MgAuP (space group P3m1), (11-20) surface, 8.2 Å film
functional: HSE
remark: doubtful: this k-mesh is coarse for a metal
conduction band minimum below the vacuum level: 3.88 eV

tetragonal Ac1 B1 Li2 S4 (space group I-42m), (100) surface, 6.3 Å film
functional: r²SCAN
conduction band minimum below the vacuum level: 3.82 eV

monoclinic Ca1 Cl1 Fe1 O2 (space group C2/m), (100) surface, 14.1 Å film
functional: HSE03
remark: not the ground state; doubtful: this k-mesh is coarse for a metal
conduction band minimum below the vacuum level: 4.82 eV

half-Heusler ScNiSb, (110) surface, 8.5 Å film
functional: GGA-PBEsol
conduction band minimum below the vacuum level: 3.80 eV

AgAsO3 (space group C2/m), (110) surface, 8.2 Å film
functional: HSE
conduction band minimum below the vacuum level: 3.91 eV

Ba2MgP2 (space group Cmc21), (100) surface, 6.6 Å film
functional: HSE
conduction band minimum below the vacuum level: 2.73 eV

orthorhombic ordered AlP0.5As0.5 (space group Pca2_1), (100) surface, 3.4 Å film
functional: sX-LDA
conduction band minimum below the vacuum level: 3.89 eV

rhombohedral ordered Hf0.75Ti0.25S2 (space group R-3m), 2D slab, 3 layers
functional: DFT-LDA
conduction band minimum below the vacuum level: 5.82 eV

monoclinic lithium barium tantalum nitride Li3Ba2TaN4 (space group C2/c), (001) surface, 9.6 Å film
functional: HSE
conduction band minimum below the vacuum level: 0.82 eV

rhombohedral P1 S1 Y1 Zn1 (space group R-3m), 2D slab, 2 layers
functional: rev-vdW-DF2
remark: doubtful: the cell isn't fully relaxed
conduction band minimum below the vacuum level: 5.36 eV

trigonal ordered In0.5Al0.5As (space group P3m1), (11-20) surface, 4.1 Å film
functional: r²SCAN
conduction band minimum below the vacuum level: 3.56 eV

orthorhombic lanthanum gold sulfide LaAuS2 (space group Pmma), (001) surface, 11.5 Å film
functional: GGA-PBEsol
conduction band minimum below the vacuum level: 3.71 eV